crystal & symmetry & case & functional & result \\
\hline
thallium hafnium selenide (TlHf$_{2}$Se$_{4}$) & Cmcm, #63 & - & r²SCAN+rVV10 & bulk modulus B 36 GPa \\
delta-YPS & Pnma, #62 & - & r²SCAN+U ΔSCF, scaled to measurement & estimated E$_{abs}$ (Ce³⁺, lowest 4f→5d) 3.77 eV \\
intermetallic Zr$_{3}$Ni$_{2}$Zn & Fd$\bar{3}$m, #227 & - & r2SCAN & ρ$_{calc}$ 7.51 g/cc; decomposition energy (negative if stable) 119 meV/atom; cohesion energy 4.93 eV per atom; D(E$_{F}$) 1.07 per eV per atom \\
ZnBeAlPN4 & I-4 & (102) surface & r2SCAN & surface energy per unit area 2.45 J m⁻² \\
magnesium zinc nitride (Mg$_{2}$ZnN$_{2}$) & Ibam, #72 & - & r2SCAN & magnetic moment 0.00 μB/atom \\
Ba$_{4}$PoS$_{3}$ & C2/m, #12 & - & r²SCANh & ΔE$_{f}$ -2.30 eV per atom \\
Sc3GaO6 & Ia-3 & - & r2SCAN & calculated minimum vertical gap between the valence and conduction bands 3.28 eV \\
scandium tungsten boride (Sc$_{2}$WB$_{3}$) & Cmcm, #63 & (100) face & r2SCAN & surface energy per unit area 2.26 J m⁻² \\
ZrS2 & Pnma & - & r²SCAN+rVV10 & volume per atom 22.9 A^3/atom \\
AgBa$_{24}$N$_{8}$F$_{23}$ & Cm, #8 & - & r²SCANh & magnetic moment 0.00 μB/atom \\
hexagonal BaHfSi3O9 & P-6c2 & - & r2SCAN & ρ$_{calc}$ 4.54 g/cc; decomposition energy (negative if stable) -20 meV/atom; cohesion energy 6.74 eV per atom \\
Hf6Pd16Si7 & Fm-3m & (100) surface & r2SCAN & surface energy per unit area 1.87 J m⁻² \\
(02$\bar{2}$1) intermetallic Ti$_{4}$Ru$_{3}$ surface & R$\bar{3}$, #148 & - & r2SCAN & electron work function 3.69 eV \\
Mo$_{6}$La$_{4}$O$_{23}$Te & P1, #1 & - & r²SCANh & calculated band-gap energy 2.70 eV \\
CuMg2InS4 & I-42m & - & HSE06 & calculated minimum vertical gap between the valence and conduction bands 2.41 eV; calculated band-gap energy (incl. SOC) 2.39 eV \\
rubidium lanthanum indium telluride (RbLa$_{4}$InTe$_{4}$) & P2/m, #10 & - & r²SCAN+rVV10 & magnetic moment 0.00 μB/atom \\